rutile SnO2 / PBE+D3 / calculated band gap 0.6 eV [lab value: band gap = 3.7 eV (n-type)]
D03 Mg3Pr / DFT-PBE (remark: not the ground state) / calculated band gap 0.0 eV
Ru3Pt(100) surface (No. 44), film thickness 6.8 Å / DFT-PBE / calculated band gap 0.0 eV
WAlN2(11-20) surface (No. 156), film thickness 6.0 Å / DFT-PBE / calculated band gap 0.3 eV